Simulation summary

[AM05] δ-AuSn: calculated E_g = 0.00 eV; vs expt.: band gap 0 eV (B8_1, a metal, no gap)
[DFT-PBEsol] Ta4ReWMnCr (Pmm2, #25), (3,3) superlattice: calculated E_g = 0.00 eV
[N12-SX] scandium(III) selenide (Sc2Se3), sheet: calculated E_g = 2.30 eV
[DFT-HSE06] HfZrTi2N4 (P2/m): calculated E_g = 0.00 eV